formula & space group & method & formation energy [eV/atom] \\
\hline
LaPtSi & I41md, no. 109 & r2SCAN & -1.25 \\
RaZnOS & Cmcm, no. 63 & r2SCAN & -1.97 \\
PrNb6Sn6 & P6/mmm, no. 191 & r2SCAN & -0.36 \\
PbNiMnO6 & P312, no. 149 & r2SCAN+U & -1.20 \\
Li2Er8H8S9 & R-3m, no. 166 & r2SCAN & -1.75 \\
PbAl2O4 & Ama2 & r2SCAN & -2.71 \\
W3ReSiP5 & Cm, no. 8 & r2SCAN & -0.34 \\
TiBH & R-3m, no. 166 & r2SCAN & -0.82 \\